{"formula": "trigonal Ba16Ga8TaNb7O48", "sg": "P3m1", "xc": "HSE", "calculated band gap [eV]": 4.69}
{"formula": "tetragonal AgCd2AsI2", "sg": "I-4m2", "xc": "r²SCAN", "net moment [μB per atom]": 0.00}
{"formula": "rhombohedral rubidium niobium oxide RbNbO3", "sg": "R3m", "xc": "DD-r2SCANH with spin-orbit coupling", "calculated band gap [eV]": 4.72}
{"formula": "monoclinic LaB3O6", "sg": "C2", "case": "(101) face", "xc": "r²SCAN", "ionization potential [eV]": 7.79}
{"formula": "rhombohedral potassium sodium copper sulfide KNaCu6S4", "sg": "R-3m", "case": "(0001) face", "xc": "r2SCAN+rVV10", "remark": "may be polar", "surface energy [J/m²]": 0.71}
{"formula": "trigonal KBa2CrNbReO9", "sg": "P3m1", "case": "double counting: following, bands: r2scan, kelvin: 600", "xc": "r2SCAN+DMFT at 600 K, paramagnetic, with an assumed rate for phonons", "resistivity at 600 K by DMFT [μΩ cm]": 349}
{"formula": "orthorhombic niobium selenide NbSe5", "sg": "Cmcm", "case": "(010) face", "xc": "r2SCAN+rVV10", "surface energy [J/m²]": 0.15}
{"formula": "orthorhombic copper zinc platinum oxide Cu5ZnPt2O8", "sg": "Immm", "xc": "r2SCANh", "energy of formation [eV per atom]": -0.85}
{"formula": "tetragonal potassium strontium oxide K5Sr2O2", "sg": "P4/mmm", "case": "(001) face", "xc": "r2SCAN+rVV10", "surface energy [J/m²]": 0.12}
{"formula": "TiTa5Re4", "sg": "P4/mmm", "case": "(001) surface", "xc": "r²SCAN", "surface energy [J/m²]": 3.38}
{"formula": "hexagonal MgCo2 intermetallic", "sg": "P6_3/mmc", "xc": "r²SCAN", "volume [Å³ per atom]": 13.2}
{"formula": "rhombohedral Li2BiSbSeS3", "sg": "R3m", "xc": "r2SCAN+rVV10", "density [g/cm³]": 5.06, "energy above competing phases [meV/atom]": 26, "cohesive energy [eV/atom]": 3.35}
{"formula": "NaAl2TaN4", "sg": "R-3m", "xc": "HSE", "calculated least direct gap [eV]": 2.30}
{"formula": "rhombohedral LuSb3O6", "sg": "R-3", "case": "gap: HSE06, wavelength: 589, thickness: 500", "xc": "r2SCAN with independent particles and HSE06's gap, at long wavelengths", "long-wave refractive index by independent particles": 2.18, "long-wave birefringence by independent particles": 0.069}
{"formula": "cubic Ba2MgPd6 intermetallic", "sg": "Fm-3m", "xc": "r²SCAN", "density [g/cm³]": 8.20, "cohesive energy [eV/atom]": 3.81, "states at Fermi level [per eV per atom]": 0.244}
{"formula": "trigonal BaMg2Bi2 intermetallic", "sg": "P-3m1", "case": "wavelength: 980, thickness: 1000, diameter: 20, bias: 1, gap: HSE06, bands: hse06", "xc": "HSE06, with r2SCAN's spin-orbit correction", "calculated band gap in the photodiode [eV]": 0.48}
{"formula": "rhombohedral InGeS", "sg": "R-3m", "xc": "r2SCAN+rVV10", "calculated band gap [eV]": 0.72}
{"formula": "SrCN2", "sg": "C2/m", "xc": "r2SCANh", "static permittivity": 7.4}
{"formula": "monoclinic ordered Cd0.5Zn0.5Sb2", "sg": "P2_1/c", "case": "temperature: 300", "xc": "Boltzmann equation in PET-MAD, on a structure that the potential relaxed and DFT didn't", "mean lattice thermal conductivity at 300 K by the Boltzmann equation in a learned potential [W/(m K)]": 4.63, "lattice thermal conductivity in its best direction at 300 K by the Boltzmann equation in a learned potential [W/(m K)]": 5.42, "lattice thermal conductivity in its worst direction at 300 K by the Boltzmann equation in a learned potential [W/(m K)]": 4.23, "ratio of the best direction's lattice thermal conductivity to the worst's at 300 K by the Boltzmann equation in a learned potential": 1.28, "mean lattice thermal conductivity with one isotope of each element at 300 K by the Boltzmann equation in a learned potential [W/(m K)]": 4.67, "mean width of the phonons, as a share of their frequency, at 300 K by the Boltzmann equation in a learned potential [%]": 1.15}
{"formula": "Y4ZrRu2N", "sg": "C2/c", "case": "(11-1) surface", "xc": "r²SCAN", "work function [eV]": 3.41}
{"formula": "tetragonal Be2GeSe4", "sg": "I-4", "xc": "TASK", "calculated band gap [eV]": 1.73}
{"formula": "orthorhombic NiZn2 intermetallic", "sg": "Cmcm", "xc": "r2SCAN, Reuss's bound at 300 K", "Reuss bulk modulus at 300 K by r2SCAN [GPa]": 133.9}
{"formula": "RbTlVO3", "sg": "P21/m", "xc": "r2SCAN+U", "energy of formation [eV per atom]": -1.95}
{"formula": "orthorhombic BaIr2Be2 intermetallic", "sg": "Fddd", "case": "(100) face", "xc": "r²SCAN", "work function [eV]": 3.18}